## Ge₂Sn₄Se₅Te in P3m1, No. 156
PET-OMAD-S (machine-learned potential) results
enthalpy of formation: -0.34 eV atom⁻¹

## In5N3Sb2 in R3m
r²SCAN results
enthalpy of formation: 0.07 eV atom⁻¹

## CaBi₂NbO₆ in R3, No. 146
GGA-PBEsol results
enthalpy of formation: -2.08 eV atom⁻¹

## Mg₄Zn₃CdS₈ in C2, No. 5
GGA-PBEsol results
enthalpy of formation: -1.08 eV atom⁻¹

## CoPtNi₃Al₅ in I4/mmm, No. 139
r²SCAN results
enthalpy of formation: -0.73 eV atom⁻¹

## Ag₂CdSnSe₃Te in Cm, No. 8
DFT-LDA results
enthalpy of formation: -0.17 eV atom⁻¹

## Cu₂FeGeSe₄ in Pmn2₁, No. 31
mBEEF results
remark: not the ground state; doubtful: it includes the strain energy of another functional's geometry
enthalpy of formation: -0.25 eV atom⁻¹

## In₃B₂Sb₅ in I-4m2, No. 119
r2SCAN+D3(BJ) results
remark: doubtful: it includes the strain energy of another functional's geometry
enthalpy of formation: 0.23 eV atom⁻¹

## Y₄Sb₃Bi in Cmmm, No. 65
HSE results
remark: doubtful: it includes the strain energy of another functional's geometry
enthalpy of formation: -1.34 eV atom⁻¹

## Nb₂Sn₃S₁₀ in C2/m, No. 12
rVV10 results
enthalpy of formation: -0.74 eV atom⁻¹

## Sn₂Pt₃S₅Se₅ in P3m1, No. 156
r2SCAN+D3(BJ) results
enthalpy of formation: -0.48 eV atom⁻¹

## W₂Re₂S₅Te₃ in P3m1, No. 156
r2SCAN+D3(BJ) results
enthalpy of formation: -0.42 eV atom⁻¹

## CaYSe₂ in P4/mmm, No. 123
GGA-PBEsol results
enthalpy of formation: -1.94 eV atom⁻¹

## Mn₅Ga₆ in Immm, No. 71
MACE-MPA-0 (machine-learned potential) results
enthalpy of formation: -0.14 eV atom⁻¹

## Pb₂Mg₅S₄Se₃ in R3m, No. 160
PET-MAD-S 1.6+D3(BJ) (machine-learned potential) results
enthalpy of formation: -1.26 eV atom⁻¹

## Si₅GeSn₄ in R3m, No. 160
MS0 results
remark: doubtful: it includes the strain energy of another functional's geometry
enthalpy of formation: 0.17 eV atom⁻¹